{"formula": "Si2H6 on anatase TiO2(101) fluorinated to 5.2 nm⁻² terminal F plus 5.2 nm⁻² bridging F", "case": "adsorbed without dissociation, 0.86/nm²", "xc": "ωB97M-V//r2SCAN+rVV10", "remark": "not checked against measurements; at best metastable, as a reacted form is lower in r2SCAN+rVV10", "adsorption energy (negative if bound) [eV]": -0.31}
{"formula": "NH3 on Ru(0001) + 3.1 Me-amd/nm² precoverage", "case": "1.59 nm² cell, Me-amd: N,N'-dimethylacetamidinate", "xc": "rev-vdW-DF2", "shortest interfacial N–Ru bond, adsorbate N to surface Ru [Å]": 2.18, "longest intra-adsorbate N-H bond length [Å]": 1.03}
{"formula": "the reaction 2 Ni(PF3)4(g) + 3 AlI3(g) + 9/2 H2(g) → Ni2Al3(s) + 8 PF3(g) + 9 HI(g)", "xc": "CCSD(T) with measured sublimation enthalpies and rev-vdW-DF2's formation energy of the solid", "Δ_rH(298 K) [eV]": 9.12}
{"formula": "aminated monoclinic HfO2(001) (bridging NH2: 3.8 nm⁻², bridging OH: 3.8 nm⁻²)", "case": "surface Hf atom (bonded to 5 O and N, and to O of the adsorbate; 1.2 Å below the adsorbate-free surface's top heavy atom) beside intact adsorbed MeOH, θ = 0.95 nm⁻²", "xc": "r2SCAN ΔSCF on r2SCAN+rVV10 geometries", "remark": "its lab check passed, but had no case like this; the surface is metastable, as it has a lower form; less sure for a transition metal in a compound", "XPS chemical shift of Hf 4f7/2 from the substrate component [eV]": -0.14, "initial-state component of the Hf 4f7/2 binding energy shift with respect to the substrate line [eV]": -0.31, "screening component of the substrate-referenced hafnium 4f7/2 binding-energy shift [eV]": 0.17}
{"formula": "amorphous Al2O3/amorphous InGaZn4O7 heterostructure", "case": "added F atom (bonded to 2 In at 2.10 to 2.14 Å with an angle of 106°; 1.0 Å into the amorphous InGaZn4O7 from the interface) at an O vacancy with added F (charge +1; 1.0 Å into the amorphous InGaZn4O7 from the interface) in a stack", "xc": "HSE06 ΔSCF", "remark": "atoms' shifts narrowly missed their lab check; one small model of the interface; includes a wider rearrangement of the stack", "F 1s core-level binding energy referenced to the a-InGaZn4O7 VBM (calibrated against one experimental line) [eV]": 682.82}
{"formula": "Ti-site B in amorphous TiSi", "case": "site-averaged", "xc": "RPBE on r2SCAN geometries", "remark": "not checked against measurements; a learned potential made the glass; sites were chosen for an easy hop of the host's atom", "vacancy-mediated migration barrier into an adjacent Ti vacancy [eV]": 1.05}
{"formula": "ordered In0.5Al0.5P", "sg": "P-4m2", "case": "Na_Al defect", "xc": "HSE06", "shortest Na–Al bond length, q = +4 [Å]": 2.65, "Na off-site displacement, q = +4 [Å]": 2.64, "shortest Na–P bond length, q = +2 [Å]": 2.66, "Na off-site displacement, q = +2 [Å]": 2.65, "shortest Na–P bond length, q = 0 [Å]": 2.66, "Na off-site displacement, q = 0 [Å]": 0.27}
{"formula": "Ta", "sg": "Im-3m", "case": "freestanding (111) thin film (t = 2.96 nm), 31-layer slab at 300 K, current in the [10-1] direction", "xc": "r2SCAN", "remark": "not checked against measurements; magnetic here, unlike the bulk, perhaps spuriously; functionals differ widely on its moments", "ballistic-limit G/W (chemical potential shift Δμ = -0.2 eV) [G₀/nm]": 33.7, "ballistic-limit G/W (chemical potential shift Δμ = -0.1 eV) [G₀/nm]": 30.4, "ballistic-limit G/W (chemical potential shift Δμ = +0.1 eV) [G₀/nm]": 28.3, "ballistic-limit G/W (chemical potential shift Δμ = +0.2 eV) [G₀/nm]": 25.3}
{"formula": "tetragonal rutile SnO2", "case": "Rh_Sn defect, charge 0, spin 1/2, about D2h symmetry, nucleus: Sn with 6 O at 2.06 to 2.07 Å, 4.76 Å from the atom with the most spin, mean of 4 alike", "xc": "PBEsol on HSE06 geometries", "remark": "the isotropic part lacks core polarization", "¹¹⁹Sn isotropic hyperfine parameter [MHz]": 2.46, "¹¹⁹Sn dipolar hyperfine coupling T (A∥ = a_iso + 2T) [MHz]": -0.30}
{"formula": "α-Al2O3", "case": "Hf_Al-H_i associate, charge -2, atom: Hf with 1 H at 1.83 Å, 6 O at 2.05 to 2.26 Å and 1 Al at 2.56 Å, part of the defect", "xc": "HSE06 ΔSCF on r2SCAN geometries", "remark": "such values missed their lab check, which had only other elements; the frozen core may make Hf's shifts 10 to 20% too large", "Hf 4f BE shift referenced to the hafnium-on-aluminum defect with charge +1 [eV]": -4.29}
{"formula": "carbon on oxygen's site with extra hydrogen near the interface of amorphous SiO2 on amorphous InGaZnO4, model 2", "case": "6.6 angstroms inside the InGaZnO4 (amorphous) from interface 1", "xc": "r2SCAN", "remark": "one site in one model; one charge is only metastable; the glass itself may hold the carrier; the passivant doesn't stay bonded at the defect; a nearby site is lower; a lower state of another sort isn't counted; includes a wider rearrangement of the stack; an unsure charge correction; its depth differs with its charge; the same calculation in HSE06 missed its lab check", "+7/+5 trap level above the valence band edge of amorphous InGaZnO4 [eV]": 2.27}
{"formula": "the gas-phase protolysis Mo(CH2CHCH2)Cp(CO)2 + (CH3)2NNH2 → Mo(CH3N(CH3)NH)Cp(CO)2 + CH3CHCH2", "xc": "ωB97X-D3(BJ)", "entropy of activation at 298 K and 1 bar (singlet pathway, from separated reactants) [J/(mol K)]": -180.9, "ZPE correction to the singlet barrier height measured from the isolated reactants [kJ mol⁻¹]": -10.2}
{"formula": "molybdenite (MoS2)", "sg": "P63/mmc", "case": "N_S-Re_Mo associate, 2H polytype, at the measured lattice, charge 0, Cs symmetry, local vibrational mode: the 3rd highest of 4", "xc": "r2SCAN", "wave number within the harmonic approximation [cm-1]": 546, "localised-mode wavenumber in the harmonic approximation for ¹⁵N rather than ¹⁴N on the defect's N site [cm-1]": 529}
{"formula": "gas-phase reaction Ru(chd)(CO)2 + HOSiH2OSiH2OH → RuH(OSiH2OSiH2OH)(chd)(CO)2", "case": "second reactant: a molecular model of a pair of neighbouring silanols; surface modeled: silica; chd: 1,3-cyclohexadiene", "xc": "r2SCAN-D4//ωB97X-D3(BJ)", "remark": "not checked against measurements; the new group bends back onto the metal, which a surface may not allow", "Δ_rH(298 K) [kJ mol⁻¹]": -75.9}
{"formula": "amorphous SiO2 with 4.1 OH per nm²", "case": "reaction O-H* + O-Pd(hfac)* → (O)2Pd* + Hhfac (later ligand exchange; following O-H* + Pd(hfac)2 → O-Pd(hfac)* + Hhfac; the grafted Pd is bonded to one O and one OH of the surface), 1.45 nm² cell", "xc": "transition-state theory on r2SCAN+rVV10", "remark": "this method missed its lab check on barriers; may be largely strain; one patch of a glass that a learned potential made; the products lie above the transition state", "log₁₀ of the barrier-crossing rate constant (s⁻¹) starting from the initial state at 100 °C": -5.1, "log₁₀ of the barrier-crossing rate constant (s⁻¹) starting from the initial state at 200 °C": -1.3, "log₁₀ of the barrier-crossing rate constant (s⁻¹) starting from the initial state at 300 °C": 1.2, "log₁₀ of the barrier-crossing rate constant (s⁻¹) starting from the initial state at 400 °C": 2.9}
{"formula": "prereaction complex for the ligand exchange HfH3I(g) + BH3(g) → HfH4(g) + BH2I(g)", "case": "multiplicity = 1", "xc": "ωB97X-D3(BJ)", "d(Hf–I) for the bond broken by the reaction [Å]": 2.66, "bond order (Mayer) of the Hf–I bond broken on going from reactants to products": 1.19, "d(B–H) for the bond broken by the reaction [Å]": 1.26, "bond order (Mayer) of the B–H bond broken on going from reactants to products": 0.64, "Hf-H internuclear distance for the bond formed in going from reactants to products [Å]": 2.08, "Mayer bond order of the Hf–H bond formed in the reaction": 0.33}
{"formula": "gas-phase abstraction Cu(P(CH3)3)(acac) + OH → Cu(P(CH2)(CH3)2)(acac) + H2O", "case": "acac: acetylacetonate", "xc": "ωB97X-D3(BJ)", "d(C-H) for the reacting bond of reactant 1 [Å]": 1.10, "Mayer bond index for the C-H bond that reacts in the first reactant": 0.94, "Cu Hirshfeld charge (first reactant) [e]": 0.29, "partial charge on the reacting carbon atom of the first reactant (Hirshfeld) [e]": -0.17}
{"formula": "reaction MoH2Cp2* → MoHCp2* + H* on Mo(321)", "xc": "RPBE//rev-vdW-DF2", "remark": "an adsorbate's ring lies on the surface, and has nearly left its metal; the barrier may be too low, as DFT didn't follow the whole path; it probably has a faster way to split", "activation barrier relative to the adsorbed reactant [eV]": 0.10}
{"formula": "HCOOH* fragmentation step giving HCO* + OH* on an Ir(100) slab", "xc": "RPBE//rev-vdW-DF2", "remark": "not checked against measurements", "ΔE_rxn (species adsorbed separately) [eV]": -0.32}
{"formula": "a-In-Ga-O (cation ratio In:Ga = 3:1)", "case": "Ga atom (bonded to 4 O at 1.81 to 1.91 Å), pristine, quenched model 6", "xc": "r2SCAN", "remark": "such values missed their lab check; a learned potential made the glass", "⁷¹Ga quadrupolar coupling constant C_Q [MHz]": -24.5, "electric field gradient asymmetry parameter": 0.64}
{"formula": "SiCO glass without hydrogen (carbon content 9 at.%, represented by Si42C10O64)", "case": "reaction Si-O + HBr → Si-Br + H-O of one molecule with one Si-O bond, scission of one 1.68 Å bond chosen for its low-lying transition state, with 3 O and 1 C around the attacked silicon and 2 Si subtending 125° at the leaving oxygen", "xc": "r2SCAN+rVV10", "remark": "not checked against measurements; the glass is a bond-switching model", "reactant complex energy with respect to the isolated molecule and the empty glass [eV]": -0.51}
{"formula": "wurtzite AlN", "case": "Ge_Al-Sc_Al associate, charge 0, spin 1/2, about C1 symmetry, nucleus: Al with 4 N at 1.87 to 1.90 Å, 3.17 Å from the atom with the most spin", "xc": "DD-PBE0 on HSE06 geometries", "remark": "this charge is never the stable one", "²⁷Al C_Q [MHz]": -2.19, "net unpaired spin inside the atomic Voronoi polyhedron [electrons]": 0.010}
{"formula": "amorphous Ga-Zn oxide (Ga:Zn = 5:1)", "case": "O atom (bonded to 3 Ga at 1.87 to 1.94 Å), defect-free, quenched sample 7", "xc": "HSE06 on r2SCAN geometries", "remark": "such values missed their lab check; a learned potential made the glass", "electric quadrupole coupling constant C_Q of the O-17 nucleus [MHz]": 5.02}
{"formula": "interstitial O near the interface of amorphous HfO2 on amorphous Al2O3", "case": "5.8 Å into the amorphous HfO2 from interface 1, bonded to 3 Hf + 1 O at charge +2, bonded to 4 Hf at charge -2", "xc": "HSE06", "remark": "one site in one model; the defect moves or rebonds away from this site; its depth differs with its charge; this method missed its lab check", "isotropic O-17 hyperfine coupling constant of the atom with the largest spin density, charge state -1 [MHz]": -74.2}
{"formula": "a-Ga-Zn-O (cation ratio Ga:Zn = 1:2)", "case": "O atom (bonded to 1 Ga and 3 Zn; 2.86 Å from the defect) at an O vacancy holding one H (charge +1; as H on metal; the missing O was bonded to 1 Ga and 3 Zn; nearest metals Ga at 1.8 Å, Zn at 2.0 Å, Zn at 2.3 Å, Zn at 3.1 Å and Ga at 3.4 Å)", "xc": "r2SCAN", "remark": "such values missed their lab check; a learned potential made the glass; includes a lasting rearrangement of the glass; the sign means little, as η is near 1", "electric quadrupole coupling constant C_Q of the O-17 nucleus [MHz]": 2.24, "electric field gradient asymmetry parameter": 0.96}
{"formula": "4H-SiC(0001) surface with one OH bonded to each topmost Si atom", "case": "Si atom (in SiH3; bonded to 3 H, and to O of the surface) of the adsorbed product of the step O-H* + SiH3(NiPr2) → O-SiH3* + HNiPr2, θ = 1.02 nm⁻²", "xc": "r2SCAN ΔSCF on r2SCAN+rVV10 geometries", "remark": "not checked against measurements; an idealized termination; the product may have lower forms", "Si 2p3/2 CLS (reference: Si bonded to 3 H and N in SiH3(NiPr2) gas) [eV]": -0.11, "initial-state effect on the Si 2p3/2 BE shift relative to the Si atom bonded to 3 H and N in SiH3(NiPr2) vapor [eV]": 0.83, "final-state (screening) contribution to the Si 2p3/2 core-level shift relative to Si bonded to 3 H and N in gaseous SiH3(NiPr2) [eV]": -0.94}
{"formula": "surface-hydroxylated m-ZrO2(001) (7.5 OH_br/nm²)", "case": "N atom (in C7H12HfNO; bonded to 2 C and Hf; accepting an H bond from O) of the adsorbed product of the step O-Hf(C5H5)(NMe2)2* + H2O → O-Hf(C5H5)(NMe2)(OH)* + HNMe2 (earlier: HfCp(NMe2)3 binds at O-H and loses NMe2 as HNMe2), θ = 0.93 nm⁻²", "xc": "r2SCAN on r2SCAN+rVV10 geometries", "remark": "the product may have lower forms", "net Bader charge of the nitrogen atom in the ground state [e]": -1.28, "Bader charge of N with the core hole (hole charge included) [e]": -1.20, "screening electrons gained by the adsorbate with the core hole (Bader count, which overstates charge transfer)": 0.20}
{"formula": "the reaction Rh(acac)(cod)* → Rh(cyclo[CCH2CH2CHCHCH2CH2CH])(acac)* + H* on Rh(211) precovered with 11.2 H per nm²", "case": "1.78 nm² cell, acac: acetylacetonate, cod: 1,5-cyclooctadiene", "xc": "r2SCAN+rVV10//rev-vdW-DF2", "remark": "the same calculation in rev-vdW-DF2 missed its lab check on clean surfaces' barriers; the clean surface was searched harder than the layer; the slab's lower magnetic state isn't used; it binds differently on the clean surface", "transition-state energy relative to that on the clean surface, both referenced to the gas phase [eV]": 1.18}
{"formula": "the aqueous cleavage of the Y-O bond of YCl2(H2O)-OY(OH)2(H2O) (a cluster model of Y2O3) by H3PO4", "case": "3 further explicit waters, etchant at 1 mol/L, an alternative to the lowest path found, a path on which the metal first binds the new group", "xc": "ωB97M-V/SMD//B3LYP-D4", "remark": "this method missed its lab check; the metal has fewer neighbors than in many solids, so may react far more easily than its film; the metal may hold too few waters; ωB97M-V's barriers on metals are below measured ones; forms with a further bridge, which can be much lower, were left out", "Gibbs free energy of activation ΔG‡ at 25 °C for the greatest climb from the reactants or any previously reached minimum [kJ mol⁻¹]": 54.0}
{"formula": "orthorhombic Hf0.5Zr0.5O2 sandwiched between two TiN(111) electrodes", "case": "Ti atom (bonded to 1 O at 2.01 Å and 6 N at 2.17 to 2.24 Å; bonded to the added O; 2.5 Å into the electrode from the electrode's outer plane that the polarization points away from) at interstitial O (2.6 Å into the electrode from the electrode's outer plane that the polarization points towards) in a stack", "xc": "LAK ΔSCF on r2SCAN geometries", "remark": "atoms' shifts narrowly missed their lab check; one small model of the interface; a lower structure may be missing; the stack's own moments are left out", "Ti 2p BE shift vs. the same atom without the defect [eV]": 0.31}
{"formula": "hexagonal La2O3", "sg": "P-3m1", "case": "N on O's site next to Si on La's site, charge -2, on the O site with 6 La at 2.73 Å, atom: N with 1 Si at 1.81 Å and 5 La at 2.55 to 2.90 Å, part of the defect", "xc": "HSE06 ΔSCF on r2SCAN geometries", "remark": "such values missed their lab check", "N 1s BE shift referenced to the nitrogen-on-oxygen defect with charge -1 [eV]": 0.41}
{"formula": "Cl/Si0.5Ge0.5(100)-(2×1) with two Cl per dimer, one on each atom", "case": "C atom (in C4H10Al; bonded to 3 H and C; one of 2 alike) of reacted AlEt3 (split into C4H10AlCl (with Cl from the slab, with no bond to the surface) and C2H5 (on Si)), θ = 0.82 nm⁻²", "xc": "r2SCAN ΔSCF on r2SCAN+rVV10 geometries", "remark": "not checked against measurements; one random arrangement of the alloy; other products may be lower", "C 1s core-level shift with respect to C bound to 3 H and one C in gas-phase triethylaluminum [eV]": -1.19, "initial-state part of the C 1s binding-energy shift relative to C bonded to 3 H and C in gas-phase AlEt3 [eV]": 0.03, "ΔE_FS(C 1s) relative to C bonded to 3 H and C in gaseous Al(C2H5)3 [eV]": -1.22}